DFT results

## gas-phase abstraction Rh(MeCp)(chd) + F → Rh(cyclo[CH2CHCHCHCHCH])(MeCp) + HF, chd: 1,3-cyclohexadiene
ωB97X-D3(BJ) results
Hirshfeld charge of Rh in the first product: 0.30 e
interatomic distance R(F-H) of the newly created bond in the second product: 0.93 angstrom
second-product Mayer bond order for the newly created F–H bond: 0.97
Hirshfeld atomic charge of F in the second reaction product: -0.22 e

## gas-phase abstraction Rh(MeCp)(chd) + CH3 → Rh(cyclo[C(CH2)CHCHCHCH])(chd) + CH4, chd: 1,3-cyclohexadiene
ωB97X-D3(BJ) results
Hirshfeld charge of Rh in the first product: 0.33 e
interatomic distance R(C-H) of the newly created bond in the second product: 1.10 angstrom
second-product Mayer bond order for the newly created C–H bond: 1.00
Hirshfeld atomic charge of C in the second reaction product: -0.17 e